Calculated properties

Within PBE, PbF2 in P212121 (on the lattice of SnF2) (remark: doubtful) is found to have a harmonic average of the effective mass of holes over crystal directions of 2.441 mₑ.

TiO2 in P6_422 ((0001) biaxial strain, ε = -3%) was studied in LDA, where its electron band mass equals 1.12 mₑ. Experiment gives unstrained TiO2 (anatase, I41/amd) an electron mass of 1 m_e (smallest effective mass, slightly oxygen-deficient).

Hf2ZrNbO8 in Pmm2 ((001) biaxial strain, ε = +2%) was studied in PBE, where its cell volume per atom equals 11.5 Å^3/atom.

Within GFN1-xTB (tight binding), CSi3 in P-4m2 is found to have a cell volume per atom of 16.0 Å^3/atom.